[r2SCAN shifted to the HSE06 gap] Gd6MoO12 (R-3): onset of direct absorption at 1 per μm = 3.56 eV, calculated onset above band gap = 0.07 eV, onset of direct absorption at 10 per μm = 4.11 eV, direct absorption at 589 nm = 0.00 per μm, efficiency of an ideal solar cell 0.5 μm thick by direct absorption = 1.0 %
[r2SCAN shifted to the HSE06 gap] monoclinic VO(AsO4) (P21/c, monoclinic): onset of direct absorption at 1 per μm = 4.02 eV, calculated onset above band gap = 0.04 eV, onset of direct absorption at 10 per μm = 4.10 eV, direct absorption at 589 nm = 0.00 per μm, efficiency of an ideal solar cell 0.5 μm thick by direct absorption = 0.0 %
[r2SCAN shifted to the HSE06 gap] alpha-LiGaO2: onset of direct absorption at 1 per μm = 6.17 eV, calculated onset above band gap = 0.25 eV, onset of direct absorption at 10 per μm = 6.56 eV, direct absorption at 589 nm = 0.00 per μm, efficiency of an ideal solar cell 0.5 μm thick by direct absorption = 0.0 %
[r2SCAN shifted to the HSE06 gap] monoclinic CuP2O6 (C2/c, monoclinic): onset of direct absorption at 1 per μm = 4.77 eV, calculated onset above band gap = 0.02 eV, onset of direct absorption at 10 per μm = 5.28 eV, direct absorption at 589 nm = 0.00 per μm, efficiency of an ideal solar cell 0.5 μm thick by direct absorption = 0.0 %
[r2SCAN shifted to the HSE06 gap with spin–orbit coupling] orthorhombic YbCO3 (Pmmn, orthorhombic): onset of direct absorption at 1 per μm = 2.92 eV, calculated onset above band gap = 0.03 eV, onset of direct absorption at 10 per μm = 3.02 eV, direct absorption at 589 nm = 0.00 per μm, efficiency of an ideal solar cell 0.5 μm thick by direct absorption = 5.5 %
[r2SCAN+U shifted to the HSE06 gap] monoclinic PbCo2(HPO3)3 (Cm, monoclinic): onset of direct absorption at 1 per μm = 5.31 eV, calculated onset above band gap = 0.79 eV, onset of direct absorption at 10 per μm = 6.59 eV, direct absorption at 589 nm = 0.00 per μm, efficiency of an ideal solar cell 0.5 μm thick by direct absorption = 0.0 %
[r2SCAN+rVV10 shifted to the HSE06 gap] monoclinic C10H10K2O8S2 (P21/c, monoclinic): onset of direct absorption at 1 per μm = 3.63 eV, calculated onset above band gap = 0.00 eV, onset of direct absorption at 10 per μm = 3.94 eV, direct absorption at 589 nm = 0.00 per μm, efficiency of an ideal solar cell 0.5 μm thick by direct absorption = 0.8 %
[r2SCAN shifted to the HSE06 gap] NaAuS (Ccce): onset of direct absorption at 1 per μm = 3.57 eV, calculated onset above band gap = 0.42 eV, onset of direct absorption at 10 per μm = 3.80 eV, direct absorption at 589 nm = 0.00 per μm, efficiency of an ideal solar cell 0.5 μm thick by direct absorption = 1.1 %
[r2SCAN+rVV10 shifted to the HSE06 gap] CsSrNpCl6 (P-31c): onset of direct absorption at 1 per μm = 5.12 eV, calculated onset above band gap = 1.28 eV, onset of direct absorption at 10 per μm = 5.18 eV, direct absorption at 589 nm = 0.00 per μm, efficiency of an ideal solar cell 0.5 μm thick by direct absorption = 0.0 %
[r2SCAN shifted to the HSE06 gap] hexagonal ordered BaGe2.5Si1.5O9 (P-6, hexagonal): onset of direct absorption at 1 per μm = 6.09 eV, calculated onset above band gap = 0.75 eV, onset of direct absorption at 10 per μm = 6.71 eV, direct absorption at 589 nm = 0.00 per μm, efficiency of an ideal solar cell 0.5 μm thick by direct absorption = 0.0 %
[r2SCAN+rVV10 shifted to the HSE06 gap] hexagonal CsGdS2 (P63/mmc, hexagonal): onset of direct absorption at 1 per μm = 3.58 eV, calculated onset above band gap = 0.47 eV, onset of direct absorption at 10 per μm = 3.73 eV, direct absorption at 589 nm = 0.00 per μm, efficiency of an ideal solar cell 0.5 μm thick by direct absorption = 1.5 %
[r2SCAN shifted to the HSE06 gap] monoclinic Bi2TiO5 (C2/c, monoclinic): onset of direct absorption at 1 per μm = 4.19 eV, calculated onset above band gap = 0.13 eV, onset of direct absorption at 10 per μm = 4.51 eV, direct absorption at 589 nm = 0.00 per μm, efficiency of an ideal solar cell 0.5 μm thick by direct absorption = 0.0 %